Calculated properties

[PBEsol] WSi2 (space group I4/mmm), randomly placed interstitial O atoms, 5.8 per 100 lattice sites: root-mean-square displacement of atoms from their ideal lattice positions = 0.14 angstrom, largest principal strain against the perfect crystal at equal volume (in any cell, uncertain by up to 2 points) = 1.5 %, average number of Si neighbors per interstitial atom = 2.1, average number of W neighbors per interstitial atom = 2
[PBEsol] niobium silicide NbSi2 (space group P6222, No. 180), randomly placed Nb atoms on Si sites, 3.2 defects per 100 lattice sites, i.e. 5% of the Si sublattice: root-mean-square displacement of atoms from their ideal lattice positions = 0.06 angstrom, largest principal strain against the perfect crystal at equal volume (in any cell, uncertain by up to 2 points) = 0.7 %
[PBEsol] Al-Ti compound Al3Ti (space group I4/mmm, No. 139), randomly placed Ti vacancies, D0₂₂ structure, 6.2 defects per 100 lattice sites, i.e. 25% of the Ti sublattice: root-mean-square displacement of atoms from their ideal lattice positions = 0.07 angstrom, largest principal strain against the perfect crystal at equal volume (in any cell, uncertain by up to 2 points) = 1.2 %
[PBEsol] W5Si3 (space group I4/mcm), randomly placed Si atoms on W sites, 6.2 per 100 lattice sites, or 10% of the W sites: root-mean-square displacement of atoms from their ideal lattice positions = 0.15 angstrom, largest principal strain against the perfect crystal at equal volume (in any cell, uncertain by up to 2 points) = 0.6 %
[PBEsol] molybdenum nitride Mo2N (space group I41/amd, No. 141), randomly placed Al atoms on Mo sites, 12.0 defects per 100 lattice sites, i.e. 18% of the Mo sublattice (remark: the perfect host distorts too; even the perfect host changes shape in PBEsol, so it may not keep this structure): root-mean-square displacement of atoms from their ideal lattice positions = 0.09 angstrom, largest principal strain against the perfect crystal at equal volume (in any cell, uncertain by up to 2 points) = 2.7 %
[PBEsol] Al5W (space group P6322), randomly placed Al atoms on W sites, 6.2 per 100 lattice sites, or 38% of the W sites: root-mean-square displacement of atoms from their ideal lattice positions = 0.06 angstrom, largest principal strain against the perfect crystal at equal volume (in any cell, uncertain by up to 2 points) = 1.7 %
[PBEsol] RuAl (space group Pm-3m), randomly placed S atoms on Al sites, 6.1 per 100 lattice sites, or 12% of the Al sites: root-mean-square displacement of atoms from their ideal lattice positions = 0.13 angstrom, largest principal strain against the perfect crystal at equal volume (in any cell, uncertain by up to 2 points) = 0.5 %
[PBEsol] Al-Ti compound Al2Ti (space group Cmmm, No. 65), antisite disorder, chemical long-range order 0.74 on a scale from 0 for random to 1 for ordered: root-mean-square displacement of atoms from their ideal lattice positions = 0.08 angstrom, largest principal strain against the perfect crystal at equal volume (in any cell, uncertain by up to 2 points) = 0.9 %